First-principles data

Experiment gives InS (orthorhombic, Pnnm) an electron mass of 0.4 m_e. Within r2SCAN, indium monosulfide (space group C2/m) is found to have an average electron effective mass of 0.38 m₀.

In the lab, Si3N4 (amorphous) shows an electron mass of 0.5 m_e (film, approximate value). beta-silicon nitride (space group P63/m) was studied in r2SCAN, where its average electron effective mass equals 0.51 m₀.

Within r2SCAN, Ag2WSe4 (space group I-42m) is found to have an average electron effective mass of 1.55 m₀.

SnS2 (space group C2/m) was studied in r2SCAN, where its average electron effective mass equals 0.46 m₀.

Within r2SCAN+rVV10, Mn3Ge2Te5 (space group P-3m1) is found to have an average electron effective mass of 0.55 m₀.

Na2MnI2Br2 (space group Cmmm) was studied in r2SCAN+U, where its average electron effective mass equals 1.70 m₀.

Experiment gives In2Se3 (phase not stated) an electron mass of 0.24 m_e. indium(III) selenide (space group Cc) was studied in r2SCAN+rVV10, where its average electron effective mass equals 0.16 m₀.

Within r2SCAN, Pb4Al2O7 (space group P-3m1) is found to have an average electron effective mass of 0.49 m₀.

TlCrGeS4 (space group P2/m) was studied in r2SCAN, where its average electron effective mass equals 1.29 m₀.

BeCN2 (space group Pc) was studied in r2SCAN+rVV10, where its average electron effective mass equals 0.52 m₀.

Within r2SCAN, SrTa2N4 (space group Cmcm) is found to have an average electron effective mass of 0.49 m₀.

Pb2InSbO6 (space group R3) was studied in r2SCAN, where its average electron effective mass equals 0.59 m₀.

silver antimony sulfide (space group Fdd2) was studied in r2SCAN+rVV10, where its average electron effective mass equals 0.38 m₀.

Zn2In2S5 (space group R3m) was studied in r2SCAN+rVV10, where its average electron effective mass equals 0.19 m₀.

Within r2SCAN, MgGa2Ge2O8 (space group Cmce) is found to have an average electron effective mass of 0.30 m₀.

GaSbSe (space group P3m1) was studied in r2SCAN+rVV10, where its average electron effective mass equals 0.12 m₀.

Within r2SCAN+rVV10, Cs2PdI2Br4 (space group I4/mmm) is found to have an average electron effective mass of 0.19 m₀.

Within r2SCAN+rVV10, BaS3 (space group P-421m) is found to have an average electron effective mass of 0.78 m₀.

Within r2SCAN, Zn3BeTe4 (space group I-42m) is found to have an average electron effective mass of 0.22 m₀.

ordered ZrNI0.5Cl0.5 (space group R3m) was studied in r2SCAN+rVV10, where its average electron effective mass equals 0.83 m₀.

Within r2SCAN+rVV10, NbOI2 (space group C2) is found to have an average electron effective mass of 0.87 m₀.

Within r2SCAN+rVV10, SrIn2Se2 (space group R-3m) is found to have an average electron effective mass of 0.51 m₀.

Rb2Pb4O7 (space group P-1) was studied in r2SCAN, where its average electron effective mass equals 0.87 m₀.

LiMn2CuAs2 (space group Ibam) was studied in r2SCAN, where its average electron effective mass equals 1.15 m₀.